Relaxed structures from a DFT study of these cases:
- Mo(CO)6 adsorbed on a full inhibitor layer of butylamine (bound by BuNH2 → C4H10N* + ½ H2; 5.6 per nm²) on bare TiN(100)
- the reaction [C4H10N]* + Mo(CO)6 → [C4H10N]Mo(CO)5* + CO at a full inhibitor layer of butylamine (bound by BuNH2 → C4H10N* + ½ H2; 5.6 per nm²) on bare TiN(100)
- the reaction Mo(CO)6 → Mo(CO)5* + CO* at a full inhibitor layer of butylamine (bound by BuNH2 → C4H10N* + ½ H2; 5.6 per nm²) on bare TiN(100)
- Mo(CO)6 adsorbed on a full inhibitor layer of butylamine (bound by BuNH2 → C4H10N* + ½ H2; 5.6 per nm²), less one molecule per cell, on bare TiN(100)
- the reaction [C4H10N]* + Mo(CO)6 → [C4H10N]Mo(CO)5* + CO at a full inhibitor layer of butylamine (bound by BuNH2 → C4H10N* + ½ H2; 5.6 per nm²), less one molecule per cell, on bare TiN(100)

They can include metastable forms and reference structures, such as a clean host or a free molecule. Learned potentials proposed many of the starting structures, and made any amorphous part.

A slab (C46H100MoN90O6Ti80), relaxed in r2SCAN+rVV10 with the first 80 atoms held:
323
Lattice="13.3585 0 0 0 13.3585 0 0 0 32.5" pbc="T T F"
N 0 0 6
N 6.679 0 6
Ti 4.676 0.668 6
Ti 11.355 0.668 6
N 2.672 1.336 6
N 9.351 1.336 6
Ti 0.668 2.004 6
Ti 7.347 2.004 6
N 5.343 2.672 6
N 12.023 2.672 6
Ti 3.34 3.34 6
Ti 10.019 3.34 6
N 1.336 4.008 6
N 8.015 4.008 6
Ti 6.011 4.676 6
Ti 12.691 4.676 6
N 4.008 5.343 6
N 10.687 5.343 6
Ti 2.004 6.011 6
Ti 8.683 6.011 6
N 0 6.679 6
N 6.679 6.679 6
Ti 4.676 7.347 6
Ti 11.355 7.347 6
N 2.672 8.015 6
N 9.351 8.015 6
Ti 0.668 8.683 6
Ti 7.347 8.683 6
N 5.343 9.351 6
N 12.023 9.351 6
Ti 3.34 10.019 6
Ti 10.019 10.019 6
N 1.336 10.687 6
N 8.015 10.687 6
Ti 6.011 11.355 6
Ti 12.691 11.355 6
N 4.008 12.023 6
N 10.687 12.023 6
Ti 2.004 12.691 6
Ti 8.683 12.691 6
Ti 0 0 8.112
Ti 6.679 0 8.112
N 4.676 0.668 8.112
N 11.355 0.668 8.112
Ti 2.672 1.336 8.112
Ti 9.351 1.336 8.112
N 0.668 2.004 8.112
N 7.347 2.004 8.112
Ti 5.343 2.672 8.112
Ti 12.023 2.672 8.112
N 3.34 3.34 8.112
N 10.019 3.34 8.112
Ti 1.336 4.008 8.112
Ti 8.015 4.008 8.112
N 6.011 4.676 8.112
N 12.691 4.676 8.112
Ti 4.008 5.343 8.112
Ti 10.687 5.343 8.112
N 2.004 6.011 8.112
N 8.683 6.011 8.112
Ti 0 6.679 8.112
Ti 6.679 6.679 8.112
N 4.676 7.347 8.112
N 11.355 7.347 8.112
Ti 2.672 8.015 8.112
Ti 9.351 8.015 8.112
N 0.668 8.683 8.112
N 7.347 8.683 8.112
Ti 5.343 9.351 8.112
Ti 12.023 9.351 8.112
N 3.34 10.019 8.112
N 10.019 10.019 8.112
Ti 1.336 10.687 8.112
Ti 8.015 10.687 8.112
N 6.011 11.355 8.112
N 12.691 11.355 8.112
Ti 4.008 12.023 8.112
Ti 10.687 12.023 8.112
N 2.004 12.691 8.112
N 8.683 12.691 8.112
N -0.001 0 10.236
Ti 4.674 0.668 10.232
Ti 11.354 0.668 10.232
N 9.35 1.336 10.235
Ti 0.667 2.004 10.232
Ti 7.346 2.005 10.231
N 5.342 2.672 10.235
Ti 3.338 3.34 10.232
Ti 10.018 3.34 10.232
N 1.335 4.008 10.236
Ti 6.01 4.676 10.232
Ti 12.69 4.676 10.233
N 10.686 5.344 10.236
Ti 2.002 6.011 10.232
Ti 8.682 6.012 10.232
N 6.678 6.68 10.235
Ti 4.675 7.348 10.232
Ti 11.354 7.347 10.233
N 2.671 8.015 10.236
Ti 0.667 8.683 10.233
Ti 7.346 8.683 10.232
N 12.022 9.351 10.236
Ti 3.337 10.019 10.232
Ti 10.018 10.019 10.232
N 8.014 10.687 10.235
Ti 6.01 11.355 10.231
Ti 12.69 11.354 10.232
N 4.006 12.023 10.236
Ti 2.003 12.691 10.233
Ti 8.682 12.69 10.232
N 6.679 0 10.251
N 2.671 1.336 10.253
N 12.022 2.672 10.253
N 8.015 4.008 10.252
N 4.007 5.344 10.252
N -0.001 6.679 10.253
N 9.351 8.015 10.252
N 5.343 9.351 10.252
N 1.335 10.687 10.253
N 10.686 12.022 10.252
Ti 9.348 1.334 12.219
Ti 5.341 2.671 12.219
Ti 1.333 4.006 12.22
Ti 10.685 5.342 12.22
Ti 6.677 6.678 12.219
Ti 2.67 8.014 12.22
Ti 12.02 9.349 12.22
Ti 8.012 10.686 12.219
Ti 4.005 12.022 12.219
Ti 13.357 13.357 12.22
N 4.676 0.668 12.315
N 11.351 0.665 12.337
N 0.67 2.003 12.316
N 7.344 2.004 12.335
N 3.337 3.34 12.34
N 10.02 3.339 12.316
N 6.013 4.675 12.315
N 12.687 4.674 12.342
N 2.005 6.011 12.316
N 8.68 6.011 12.337
N 4.673 7.349 12.338
N 11.357 7.346 12.318
N 0.665 8.681 12.341
N 7.349 8.683 12.315
N 3.34 10.019 12.315
N 10.015 10.017 12.337
N 6.009 11.355 12.335
N 12.692 11.354 12.316
N 2.001 12.691 12.342
N 8.683 12.69 12.317
Ti 6.679 0.007 12.582
Ti 2.673 1.342 12.588
Ti 12.024 2.674 12.584
Ti 8.016 4.013 12.583
Ti 4.007 5.349 12.582
Ti 0.002 6.684 12.59
Ti 9.352 8.021 12.586
Ti 5.344 9.358 12.583
Ti 1.337 10.692 12.588
Ti 10.688 12.028 12.584
N 6.721 0.007 14.506
N 2.727 1.337 14.513
N 12.069 2.63 14.508
N 8.064 3.995 14.506
N 4.067 5.352 14.505
N 0.059 6.658 14.516
N 9.399 8 14.51
N 5.4 9.366 14.506
N 1.385 10.673 14.512
N 10.729 11.999 14.507
H 4.367 2.543 14.934
H 5.713 6.558 14.904
H 7.032 10.584 14.926
H 2.027 0.773 14.988
H 8.377 1.182 14.951
H 11.363 2.056 14.962
H 7.349 3.441 14.971
H 0.368 3.795 14.971
H 3.365 4.801 14.991
H 9.727 5.159 14.952
H 12.715 6.087 14.979
H 8.688 7.439 14.972
H 1.706 7.844 14.964
H 4.695 8.813 14.985
H 11.054 9.173 14.963
H 0.679 10.108 14.978
H 10.014 11.438 14.961
H 3.029 11.865 14.954
H 5.997 12.827 14.974
H 12.382 13.168 14.979
C 3.715 1.819 15.449
C 5.069 5.831 15.426
C 6.393 9.846 15.437
C 7.712 0.46 15.452
C 13.054 3.074 15.464
C 9.059 4.439 15.452
C 1.049 7.115 15.462
C 10.39 8.447 15.459
C 2.37 11.139 15.457
C 11.712 12.442 15.466
H 5.742 5.018 15.744
H 4.381 1.006 15.78
H 0.342 2.244 15.791
H 9.708 3.607 15.77
H 1.709 6.291 15.779
H 11.045 7.618 15.774
H 7.07 9.036 15.752
H 3.031 10.319 15.784
H 12.361 11.611 15.788
H 8.365 12.991 15.774
H 10.539 0.627 16.401
H 6.552 2.016 16.384
H 2.527 3.362 16.368
H 11.866 4.614 16.38
H 7.905 5.995 16.387
H 3.9 7.377 16.365
H 13.231 8.651 16.405
H 9.227 9.992 16.404
H 5.219 11.385 16.383
H 1.183 12.678 16.384
C 7.104 1.118 16.687
C 3.108 2.486 16.68
C 12.435 3.732 16.693
C 8.455 5.096 16.689
C 4.48 6.496 16.666
C 0.438 7.761 16.703
C 9.781 9.094 16.7
C 5.784 10.492 16.678
C 1.757 11.796 16.691
C 11.087 13.085 16.701
H 6.352 0.435 17.105
H 2.382 1.793 17.126
H 11.699 3.038 17.122
H 7.702 4.414 17.108
H 3.756 5.806 17.119
H 13.056 7.066 17.124
H 9.033 8.406 17.115
H 5.043 9.799 17.098
H 1.025 11.101 17.124
H 10.33 12.395 17.099
H 8.878 2.137 17.347
H 4.865 3.569 17.288
H 0.827 4.802 17.335
H 10.229 6.115 17.347
H 6.254 7.561 17.252
H 7.554 11.525 17.334
H 3.517 12.86 17.32
H 12.842 0.748 17.413
H 2.199 8.807 17.358
H 11.551 10.118 17.364
C 4.136 2.879 17.732
C 5.525 6.878 17.705
C 12.084 0.057 17.802
C 8.122 1.461 17.764
C 0.089 4.113 17.763
C 9.474 5.437 17.766
C 1.455 8.118 17.778
C 10.8 9.435 17.778
C 6.803 10.842 17.753
C 2.778 12.174 17.755
H 8.658 0.55 18.049
H 4.703 1.989 18.023
H 10.012 4.525 18.047
H 6.087 5.982 17.987
H 7.347 9.935 18.036
H 3.336 11.278 18.048
H 0.647 3.22 18.066
H 2.008 7.217 18.066
H 11.342 8.525 18.057
H 12.624 12.504 18.08
H 1.603 0.359 18.739
H 2.95 4.408 18.73
H 12.242 5.644 18.733
H 4.358 8.408 18.72
H 10.924 1.595 18.809
H 6.975 3.014 18.764
H 8.333 6.989 18.774
H 0.282 9.655 18.774
H 9.641 10.974 18.786
H 5.641 12.383 18.755
C 11.432 0.655 19.041
C 7.504 2.089 19.007
C 3.522 3.508 18.976
C 12.811 4.747 18.992
C 8.861 6.062 19.012
C 4.933 7.508 18.957
C 0.829 8.74 19.019
C 10.179 10.052 19.024
C 6.183 11.465 18.996
C 2.157 12.81 18.991
H 6.783 1.411 19.471
H 2.839 2.807 19.462
H 12.121 4.053 19.48
H 8.139 5.384 19.475
H 4.255 6.815 19.458
H 0.12 8.051 19.487
H 9.463 9.366 19.485
H 5.471 10.779 19.463
H 1.455 12.124 19.473
H 10.684 13.333 19.456
H 4.289 3.789 19.702
H 0.21 5.036 19.723
H 5.712 7.788 19.67
H 6.944 11.712 19.74
H 2.918 13.079 19.727
H 12.17 0.855 19.819
H 8.266 2.327 19.753
H 9.625 6.294 19.758
H 1.588 8.991 19.764
H 10.939 10.293 19.771
O 0.76 2.133 20.895
O 2.323 6.411 21.067
C 0.813 2.956 21.686
C 1.829 5.688 21.802
O 11.456 5.552 22.142
C 12.457 5.143 22.509
Mo 0.918 4.414 23.124
C 2.763 3.697 23.683
O 3.793 3.297 23.97
C 13.351 3.142 24.45
C 1.021 5.862 24.581
O 12.838 2.433 25.182
O 1.084 6.666 25.389

A slab (C46H100MoN90O6Ti80), relaxed in r2SCAN+rVV10 with the first 80 atoms held:
323
Lattice="13.3585 0 0 0 13.3585 0 0 0 32.5" pbc="T T F"
N 0 0 6
N 6.679 0 6
Ti 4.676 0.668 6
Ti 11.355 0.668 6
N 2.672 1.336 6
N 9.351 1.336 6
Ti 0.668 2.004 6
Ti 7.347 2.004 6
N 5.343 2.672 6
N 12.023 2.672 6
Ti 3.34 3.34 6
Ti 10.019 3.34 6
N 1.336 4.008 6
N 8.015 4.008 6
Ti 6.011 4.676 6
Ti 12.691 4.676 6
N 4.008 5.343 6
N 10.687 5.343 6
Ti 2.004 6.011 6
Ti 8.683 6.011 6
N 0 6.679 6
N 6.679 6.679 6
Ti 4.676 7.347 6
Ti 11.355 7.347 6
N 2.672 8.015 6
N 9.351 8.015 6
Ti 0.668 8.683 6
Ti 7.347 8.683 6
N 5.343 9.351 6
N 12.023 9.351 6
Ti 3.34 10.019 6
Ti 10.019 10.019 6
N 1.336 10.687 6
N 8.015 10.687 6
Ti 6.011 11.355 6
Ti 12.691 11.355 6
N 4.008 12.023 6
N 10.687 12.023 6
Ti 2.004 12.691 6
Ti 8.683 12.691 6
Ti 0 0 8.112
Ti 6.679 0 8.112
N 4.676 0.668 8.112
N 11.355 0.668 8.112
Ti 2.672 1.336 8.112
Ti 9.351 1.336 8.112
N 0.668 2.004 8.112
N 7.347 2.004 8.112
Ti 5.343 2.672 8.112
Ti 12.023 2.672 8.112
N 3.34 3.34 8.112
N 10.019 3.34 8.112
Ti 1.336 4.008 8.112
Ti 8.015 4.008 8.112
N 6.011 4.676 8.112
N 12.691 4.676 8.112
Ti 4.008 5.343 8.112
Ti 10.687 5.343 8.112
N 2.004 6.011 8.112
N 8.683 6.011 8.112
Ti 0 6.679 8.112
Ti 6.679 6.679 8.112
N 4.676 7.347 8.112
N 11.355 7.347 8.112
Ti 2.672 8.015 8.112
Ti 9.351 8.015 8.112
N 0.668 8.683 8.112
N 7.347 8.683 8.112
Ti 5.343 9.351 8.112
Ti 12.023 9.351 8.112
N 3.34 10.019 8.112
N 10.019 10.019 8.112
Ti 1.336 10.687 8.112
Ti 8.015 10.687 8.112
N 6.011 11.355 8.112
N 12.691 11.355 8.112
Ti 4.008 12.023 8.112
Ti 10.687 12.023 8.112
N 2.004 12.691 8.112
N 8.683 12.691 8.112
N -0.001 0 10.236
Ti 4.674 0.668 10.232
Ti 11.354 0.668 10.232
N 9.35 1.336 10.235
Ti 0.667 2.004 10.232
Ti 7.346 2.004 10.231
N 5.342 2.672 10.235
Ti 3.338 3.34 10.232
Ti 10.018 3.34 10.232
N 1.335 4.008 10.236
Ti 6.01 4.676 10.232
Ti 12.69 4.676 10.233
N 10.686 5.344 10.236
Ti 2.002 6.012 10.232
Ti 8.682 6.012 10.232
N 6.678 6.68 10.236
Ti 4.675 7.348 10.232
Ti 11.354 7.347 10.233
N 2.671 8.015 10.236
Ti 0.667 8.683 10.233
Ti 7.346 8.683 10.232
N 12.022 9.351 10.236
Ti 3.338 10.019 10.232
Ti 10.018 10.019 10.232
N 8.014 10.687 10.235
Ti 6.01 11.355 10.232
Ti 12.69 11.354 10.232
N 4.007 12.023 10.236
Ti 2.003 12.691 10.233
Ti 8.682 12.691 10.232
N 6.679 0 10.252
N 2.671 1.336 10.252
N 12.022 2.672 10.252
N 8.015 4.008 10.252
N 4.007 5.344 10.252
N -0.001 6.679 10.253
N 9.351 8.015 10.252
N 5.343 9.351 10.252
N 1.335 10.687 10.253
N 10.686 12.022 10.252
Ti 9.348 1.334 12.219
Ti 5.341 2.671 12.219
Ti 1.333 4.006 12.22
Ti 10.685 5.342 12.22
Ti 6.677 6.678 12.219
Ti 2.67 8.014 12.22
Ti 12.02 9.349 12.22
Ti 8.012 10.686 12.219
Ti 4.005 12.022 12.22
Ti 13.357 13.357 12.22
N 4.677 0.668 12.315
N 11.351 0.666 12.337
N 0.67 2.003 12.315
N 7.344 2.004 12.336
N 3.337 3.339 12.34
N 10.02 3.339 12.315
N 6.013 4.675 12.315
N 12.687 4.674 12.341
N 2.005 6.011 12.316
N 8.68 6.011 12.338
N 4.673 7.349 12.338
N 11.357 7.346 12.317
N 0.665 8.682 12.341
N 7.349 8.683 12.315
N 3.34 10.019 12.316
N 10.015 10.017 12.338
N 6.008 11.355 12.336
N 12.692 11.354 12.316
N 2.001 12.69 12.342
N 8.683 12.69 12.316
Ti 6.679 0.007 12.583
Ti 2.673 1.342 12.587
Ti 12.023 2.675 12.582
Ti 8.016 4.013 12.583
Ti 4.007 5.349 12.582
Ti 0.002 6.684 12.59
Ti 9.351 8.021 12.586
Ti 5.344 9.358 12.583
Ti 1.337 10.692 12.588
Ti 10.687 12.028 12.584
N 6.723 0.005 14.507
N 2.728 1.333 14.512
N 12.07 2.638 14.505
N 8.067 3.997 14.506
N 4.066 5.348 14.505
N 0.057 6.662 14.515
N 9.401 8.005 14.51
N 5.4 9.362 14.507
N 1.384 10.673 14.513
N 10.731 12.005 14.507
H 8.375 1.187 14.948
H 4.368 2.538 14.937
H 9.726 5.17 14.947
H 5.713 6.549 14.91
H 7.031 10.58 14.929
H 2.031 0.764 14.985
H 11.365 2.066 14.964
H 7.356 3.44 14.973
H 0.365 3.811 14.958
H 3.364 4.793 14.988
H 12.711 6.093 14.978
H 8.694 7.441 14.975
H 1.705 7.847 14.965
H 4.697 8.804 14.984
H 11.052 9.187 14.956
H 0.679 10.105 14.977
H 10.019 11.442 14.966
H 3.029 11.862 14.958
H 6.006 12.817 14.976
H 12.381 13.182 14.967
C 3.716 1.812 15.45
C 9.062 4.447 15.449
C 5.067 5.823 15.43
C 6.391 9.842 15.44
C 7.714 0.463 15.451
C 13.058 3.087 15.455
C 1.047 7.116 15.462
C 10.393 8.459 15.455
C 2.369 11.137 15.46
C 11.716 12.456 15.461
H 5.736 5.008 15.748
H 4.381 0.999 15.78
H 0.352 2.26 15.778
H 9.716 3.619 15.767
H 1.708 6.292 15.777
H 11.051 7.633 15.772
H 7.068 9.032 15.755
H 3.028 10.316 15.788
H 12.369 11.629 15.783
H 8.371 12.997 15.773
H 10.538 0.639 16.393
H 6.546 2.013 16.384
H 2.528 3.356 16.368
H 11.875 4.627 16.38
H 7.902 5.999 16.384
H 3.895 7.368 16.368
H 13.232 8.652 16.408
H 9.225 10.002 16.399
H 5.213 11.378 16.384
H 1.18 12.677 16.384
C 7.105 1.119 16.686
C 3.106 2.478 16.68
C 12.444 3.742 16.688
C 8.458 5.104 16.686
C 4.475 6.488 16.669
C 0.437 7.759 16.704
C 9.784 9.107 16.696
C 5.782 10.488 16.68
C 1.755 11.795 16.693
C 11.095 13.103 16.695
H 6.359 0.432 17.109
H 2.377 1.785 17.121
H 11.706 3.049 17.116
H 7.711 4.419 17.109
H 3.751 5.796 17.12
H 13.054 7.065 17.123
H 9.039 8.417 17.115
H 5.044 9.793 17.103
H 1.023 11.1 17.126
H 10.346 12.412 17.105
H 8.874 2.153 17.337
H 4.862 3.555 17.3
H 0.84 4.805 17.329
H 10.229 6.135 17.335
H 6.245 7.557 17.258
H 7.547 11.53 17.33
H 3.512 12.863 17.322
H 12.851 0.782 17.379
H 2.199 8.802 17.363
H 11.552 10.14 17.352
C 4.13 2.866 17.738
C 5.518 6.87 17.709
C 12.1 0.091 17.783
C 8.125 1.471 17.759
C 0.102 4.115 17.756
C 9.479 5.455 17.759
C 1.454 8.112 17.781
C 10.804 9.455 17.77
C 6.802 10.844 17.752
C 2.775 12.176 17.757
H 8.669 0.565 18.043
H 4.694 1.974 18.03
H 0.66 3.22 18.05
H 10.022 4.547 18.042
H 6.083 5.975 17.989
H 11.351 8.548 18.049
H 7.351 9.94 18.034
H 2.006 7.21 18.065
H 3.334 11.282 18.05
H 12.647 12.544 18.066
H 1.596 0.358 18.743
H 2.945 4.397 18.735
H 12.26 5.639 18.743
H 4.346 8.394 18.728
H 10.931 1.627 18.785
H 6.967 3.016 18.761
H 8.325 7.001 18.761
H 0.281 9.645 18.782
H 9.641 10.989 18.779
H 5.633 12.378 18.756
C 11.46 0.7 19.024
C 7.508 2.097 19.003
C 3.511 3.493 18.981
C 12.831 4.741 18.991
C 8.865 6.082 19.003
C 4.923 7.495 18.963
C 0.829 8.731 19.024
C 10.185 10.072 19.017
C 6.182 11.464 18.997
C 2.153 12.81 18.994
H 10.732 0.013 19.464
H 6.796 1.413 19.473
H 2.821 2.795 19.462
H 12.145 4.042 19.479
H 8.152 5.399 19.474
H 4.248 6.798 19.462
H 0.12 8.039 19.49
H 9.476 9.383 19.483
H 5.476 10.774 19.467
H 1.454 12.123 19.477
H 8.271 2.345 19.744
H 4.276 3.768 19.711
H 0.235 5.025 19.719
H 9.629 6.327 19.744
H 5.701 7.776 19.676
H 6.944 11.718 19.737
H 2.915 13.081 19.729
H 12.209 0.927 19.784
H 1.588 8.979 19.769
H 10.947 10.319 19.76
O 0.79 2.141 21.042
O 2.34 6.419 21.141
C 0.782 2.997 21.799
C 1.789 5.731 21.869
O 11.378 5.612 21.995
C 12.362 5.215 22.419
Mo 0.781 4.516 23.177
C 2.57 3.824 23.914
O 3.567 3.441 24.316
C 13.112 3.31 24.489
C 0.783 6.028 24.571
O 12.541 2.642 25.217
O 0.787 6.867 25.344

A slab (C42H90MoN89O6Ti80), relaxed in r2SCAN+rVV10 with the first 80 atoms held:
308
Lattice="13.3585 0 0 0 13.3585 0 0 0 30" pbc="T T F"
N 0 0 6
N 6.679 0 6
Ti 4.676 0.668 6
Ti 11.355 0.668 6
N 2.672 1.336 6
N 9.351 1.336 6
Ti 0.668 2.004 6
Ti 7.347 2.004 6
N 5.343 2.672 6
N 12.023 2.672 6
Ti 3.34 3.34 6
Ti 10.019 3.34 6
N 1.336 4.008 6
N 8.015 4.008 6
Ti 6.011 4.676 6
Ti 12.691 4.676 6
N 4.008 5.343 6
N 10.687 5.343 6
Ti 2.004 6.011 6
Ti 8.683 6.011 6
N 0 6.679 6
N 6.679 6.679 6
Ti 4.676 7.347 6
Ti 11.355 7.347 6
N 2.672 8.015 6
N 9.351 8.015 6
Ti 0.668 8.683 6
Ti 7.347 8.683 6
N 5.343 9.351 6
N 12.023 9.351 6
Ti 3.34 10.019 6
Ti 10.019 10.019 6
N 1.336 10.687 6
N 8.015 10.687 6
Ti 6.011 11.355 6
Ti 12.691 11.355 6
N 4.008 12.023 6
N 10.687 12.023 6
Ti 2.004 12.691 6
Ti 8.683 12.691 6
Ti 0 0 8.112
Ti 6.679 0 8.112
N 4.676 0.668 8.112
N 11.355 0.668 8.112
Ti 2.672 1.336 8.112
Ti 9.351 1.336 8.112
N 0.668 2.004 8.112
N 7.347 2.004 8.112
Ti 5.343 2.672 8.112
Ti 12.023 2.672 8.112
N 3.34 3.34 8.112
N 10.019 3.34 8.112
Ti 1.336 4.008 8.112
Ti 8.015 4.008 8.112
N 6.011 4.676 8.112
N 12.691 4.676 8.112
Ti 4.008 5.343 8.112
Ti 10.687 5.343 8.112
N 2.004 6.011 8.112
N 8.683 6.011 8.112
Ti 0 6.679 8.112
Ti 6.679 6.679 8.112
N 4.676 7.347 8.112
N 11.355 7.347 8.112
Ti 2.672 8.015 8.112
Ti 9.351 8.015 8.112
N 0.668 8.683 8.112
N 7.347 8.683 8.112
Ti 5.343 9.351 8.112
Ti 12.023 9.351 8.112
N 3.34 10.019 8.112
N 10.019 10.019 8.112
Ti 1.336 10.687 8.112
Ti 8.015 10.687 8.112
N 6.011 11.355 8.112
N 12.691 11.355 8.112
Ti 4.008 12.023 8.112
Ti 10.687 12.023 8.112
N 2.004 12.691 8.112
N 8.683 12.691 8.112
Ti 4.674 0.664 10.239
Ti 11.362 0.67 10.231
N 2.674 1.342 10.249
N 9.35 1.336 10.232
Ti 0.659 1.986 10.232
Ti 7.338 1.998 10.217
N 5.342 2.677 10.234
Ti 3.337 3.344 10.225
Ti 10.003 3.343 10.231
N 1.333 4.004 10.239
Ti 6.016 4.686 10.23
Ti 12.688 4.662 10.239
N 10.688 5.338 10.24
Ti 2.004 6.018 10.246
Ti 8.692 6.022 10.233
N 6.679 6.684 10.238
Ti 4.658 7.346 10.24
Ti 11.36 7.339 10.224
N 2.671 8.018 10.236
Ti 0.669 8.64 10.22
Ti 7.34 8.692 10.233
N 12.027 9.35 10.238
Ti 3.381 10.007 10.238
Ti 10.018 10.012 10.228
N 1.34 10.685 10.249
N 8.014 10.689 10.241
Ti 6.01 11.376 10.243
Ti 12.657 11.372 10.219
N 4.009 12.023 10.237
Ti 2.021 12.721 10.227
Ti 8.69 12.686 10.227
N 0.001 13.352 10.233
N 6.678 0.001 10.252
N 12.016 2.667 10.256
N 8.012 4.013 10.252
N 4.005 5.347 10.252
N 0 6.663 10.257
N 9.354 8.018 10.251
N 5.353 9.355 10.26
N 10.682 12.021 10.254
Ti 9.34 1.334 12.211
Ti 5.333 2.684 12.215
Ti 1.331 3.995 12.222
Ti 10.685 5.327 12.226
Ti 6.689 6.692 12.218
Ti 12.036 9.355 12.219
Ti 1.343 10.688 12.212
Ti 8.017 10.694 12.221
N 4.665 0.691 12.328
N 11.343 0.656 12.327
N 0.677 1.995 12.299
N 7.341 2.002 12.284
N 9.994 3.343 12.345
N 3.347 3.352 12.29
N 8.694 6.031 12.331
N 4.679 7.345 12.301
N 11.379 7.331 12.305
Ti 2.654 8.014 12.272
N 0.661 8.7 12.312
N 7.356 8.689 12.32
N 3.339 10.026 12.337
N 12.698 11.334 12.334
Ti 4.019 12.035 12.272
N 2.003 12.675 12.328
N 8.679 12.69 12.291
Ti 0.004 13.336 12.254
N 12.681 4.631 12.356
N 6.007 4.69 12.356
N 1.982 6.001 12.373
N 10.022 10.025 12.365
N 6.036 11.372 12.373
Ti 2.664 1.345 12.548
Ti 6.705 0.028 12.607
Ti 12.006 2.638 12.584
Ti 8.011 3.993 12.575
Ti 4.014 5.357 12.589
Ti 13.338 6.679 12.601
Ti 9.372 8.01 12.57
Ti 5.346 9.348 12.575
Ti 10.689 12.018 12.593
N 6.882 0.343 14.501
N 2.586 1.528 14.459
N 12.015 2.344 14.492
N 7.894 3.96 14.494
N 3.95 5.407 14.512
N 13.196 6.728 14.529
N 9.498 8 14.485
N 5.377 9.122 14.497
N 10.616 12.181 14.524
O 2.423 8.47 14.571
O 4.181 12.108 14.621
O 0.149 12.946 14.637
H 6.963 1.336 14.715
H 12.008 1.38 14.81
H 7.134 4.545 14.824
H 4.641 8.497 14.814
H 10.398 13.134 14.81
H 1.659 1.574 14.869
H 3.018 5.245 14.881
H 12.38 7.214 14.891
H 9.417 8.913 14.921
H 4.191 2.77 14.997
H 10.132 6.118 15.137
C 2.132 9.372 15.235
H 7.22 9.825 15.16
H 12.019 4.252 15.284
H 0.922 5.134 15.328
H 5.704 6.216 15.313
C 0.698 12.146 15.263
C 3.608 1.921 15.403
H 8.934 2.401 15.437
H 6.988 8.115 15.422
C 6.46 9.084 15.448
C 3.395 11.747 15.383
H 4.329 1.108 15.549
C 9.511 6.961 15.486
H 11.08 10.393 15.49
H 7.004 11.858 15.451
H 0.118 3.345 15.635
C 12.378 3.251 15.554
C 8.657 3.454 15.614
C 4.902 5.511 15.592
C 0.644 6.167 15.592
H 8.504 6.528 15.634
C 10.463 11.29 15.649
H 9.614 3.988 15.717
H 1.595 6.703 15.699
H 9.419 10.924 15.734
C 7.217 12.912 15.664
H 5.396 4.542 15.779
H 8.298 12.973 15.876
Mo 1.854 10.977 16.474
H 2.445 3.266 16.6
C 2.994 2.325 16.735
H 11.083 7.748 16.728
H 10.836 2.439 16.799
H 6.89 3.1 16.764
H 12.324 5.684 16.839
H 3.795 6.943 16.759
C 10.025 7.483 16.819
H 5.414 13.044 16.842
C 11.844 2.842 16.923
C 7.864 3.585 16.907
C 4.256 5.955 16.897
C 13.302 6.164 16.943
C 6.005 9.343 16.88
C 6.466 13.339 16.924
H 6.471 1.075 16.98
H 2.242 1.573 16.995
H 9.503 8.421 17.026
H 5.608 10.363 16.957
C 10.833 11.925 16.992
H 11.918 12.083 17.035
H 10.381 12.927 17.048
H 12.776 0.901 17.094
H 7.645 4.649 17.058
H 3.432 5.264 17.107
H 5.171 8.669 17.105
H 13.105 7.198 17.237
C 0.317 10.004 17.417
H 4.773 3.148 17.61
H 11.746 3.733 17.554
H 7.955 9.788 17.62
C 12.7 1.831 17.671
H 0.934 4.439 17.745
H 0.36 2.218 17.767
H 10.391 5.623 17.848
H 7.51 8.112 17.771
C 3.977 2.449 17.886
H 6.043 6.636 17.885
C 7.123 9.129 17.886
C 1.772 12.45 17.909
H 4.462 1.482 18.041
H 8.689 1.951 18.031
C 0.743 5.476 18.04
H 8.766 6.241 18.037
C 9.818 6.546 17.998
O 12.916 9.398 18.021
H 10.657 10.047 18.013
C 3.005 10.167 17.976
H 1.721 5.959 18.122
C 5.196 5.974 18.094
H 7.183 11.687 18.077
C 8.52 3.027 18.16
H 5.621 4.976 18.231
H 9.282 11.102 18.212
C 10.373 11.088 18.179
C 7.061 12.765 18.2
H 9.507 3.476 18.295
H 8.071 13.167 18.342
O 1.766 13.146 18.82
H 11.104 1.192 18.988
O 3.516 9.848 18.951
C 12.135 1.546 19.055
H 2.802 3.849 19.051
C 3.316 2.895 19.182
H 6.664 2.897 19.28
C 10.204 7.199 19.319
H 4.086 7.412 19.286
H 11.239 7.543 19.297
C 6.725 9.353 19.338
H 5.216 12.612 19.33
C 7.681 3.278 19.406
H 12.419 5.069 19.355
C 0.062 5.504 19.401
C 4.501 6.406 19.379
C 6.217 13.04 19.437
H 2.573 2.164 19.511
H 9.573 8.07 19.511
H 6.242 10.321 19.478
C 10.912 11.551 19.524
H 12.003 11.619 19.515
H 6.1 0.754 19.606
H 12.716 0.795 19.591
H 7.605 4.349 19.612
H 3.679 5.732 19.625
H 12.129 2.459 19.657
H 6.021 8.592 19.673
H 13.316 6.528 19.765
H 10.525 12.535 19.791
H 4.045 3.017 19.987
H 7.595 9.317 19.997
H 0.635 4.943 20.142
H 5.19 6.406 20.226
H 10.095 6.512 20.16
H 8.112 2.798 20.287
H 10.63 10.856 20.318
H 6.667 12.61 20.334
